Simulation summary

compound & space group & system & theory & remark & result \\
\hline
F6FeFr3 & Fm-3m & (110)-oriented surface, 10.1 Å thick film & r2SCAN & - & specific surface energy 0.27 J/m^2 \\
ZrMo4 & - & (100) film, about 7 Å thick ({210} on the underlying cubic axes), with W for the outermost Mo & r2SCAN & - & calculated E_g 0.00 eV \\
C4NbTaTi2 & P4mm & - & HSE06 & - & electronic density of states near the Fermi level (within about 0.2 eV) 0.201 states/eV per atom \\
BiO14Sb7 & P1 & - & r2SCAN & doubtful: the cell and its end members may not have kept one structure & Bi4O7–Sb4O7 mixing energy (P-1 endmembers as reference) -31.81 meV per atom \\
TbRuGa3 & Pm-3m & - & PBEsol & - & lattice parameter a 6.327 Å \\
H2O5SZn & C2/c & V_O× (next to 1 H and 1 S), periodic cell with 36 atoms & HSE06 & - & calculated largest gap near E_F 5.371 eV; calculated energy of the lowest unoccupied state relative to the highest occupied state 5.371 eV \\
AuInNi2Sb & P3m1 & - & rVV10 & - & electronic density of states near the Fermi level (within about 0.2 eV) 0.408 states/eV per atom \\
CSY2 & P6_3/mmc & N_C, substitution level 1/8 & GAM & doubtful: it includes the strain energy of another functional's geometry & ΔE_sub -2.67 eV \\
Ag2GaSc4Zn & R-3m & (11-20)-oriented surface, 11.8 Å thick film & HSE06 & - & vacuum work function 3.83 eV \\
In4Al5Ga3P6As6 & P1 & - & LDA & - & calculated E_g 0.64 eV \\
Rh2O3(II)-type aluminum oxide & - & Te_Al, substitution level 1/16 & SCAN+rVV10 & doubtful: it includes the strain energy of another functional's geometry & ΔE_sub 10.77 eV \\
LaO6Y3 & R-3 & - & LAK & doubtful: it includes the strain energy of another functional's geometry & E_form -3.81 eV atom⁻¹ \\
FeCuSb2Te2 & Pmc21 & - & PBEsol & not the ground state & CuSbTe–FeSbTe mixing energy (Pnma endmembers as reference) 0.753 meV per atom; Poisson's ratio (Hill) 0.353; polycrystalline longitudinal elastic wave velocity v_l 3.337 km s⁻¹; S-wave velocity of the polycrystalline material 1.591 km s⁻¹; θ_D from the mean sound velocity 176.2 K \\
MnPt3 & P63/mmc & (0001) surface, 11.2 Å film & PBEsol & doubtful & spin polarization near the Fermi level 10.93 % \\
AuBa6Pd2Rh & R3 & - & r2SCAN+SOC & - & electronic density of states near the Fermi level (within about 0.4 eV) 0.593 states/eV per atom \\
Al3As5B2 & Imm2 & (100)-oriented surface, 7.4 Å thick film & LDA & doubtful: it includes the strain energy of another functional's geometry & specific surface energy 0.89 J/m^2 \\
Li2S4SiZn & I-4 & (100)-oriented surface, 8.3 Å thick film & PBEsol & - & specific surface energy 0.59 J/m^2 \\
C2Ge3 & Imm2 & - & MS2 & doubtful: it includes the strain energy of another functional's geometry & E_form 0.52 eV atom⁻¹ \\
CSiZr3 & Cmcm & - & r2SCAN & - & E_form -0.91 eV atom⁻¹ \\
TaNb7Ru & Imm2 & - & PET-OMat-S (machine-learned potential) & - & Voigt–Reuss–Hill shear modulus 39.19 GPa; E_Hill 110.0 GPa; maximum zone-centre vibrational frequency of the computational cell 216.6 cm⁻¹; Ta8Ru–Nb8Ru mixing energy (I4/mmm endmembers as reference) 5.412 meV per atom; Poisson's ratio (Hill) 0.403; polycrystalline longitudinal elastic wave velocity v_l 4.987 km s⁻¹ \\
LaP2S7Tl2 & C2/m & V_P× (next to 4 S), periodic cell with 24 atoms & PBEsol & - & calculated energy of the lowest unoccupied state relative to the highest occupied state 0.000 eV \\
Al3Mn2Ni & P4/mmm & (110)-oriented surface, 3.9 Å thick film & HSE06 & - & vacuum work function 4.50 eV \\
LiTiSi2O6 & C2/c & - & PBEsol & - & E_form -2.79 eV atom⁻¹ \\
AlFeGa & I4mm & V_Fe×, vs. pure elements, 27 atoms/cell & SevenNet-0 (machine-learned potential) & - & defect formation enthalpy ΔH_f 0.54 eV \\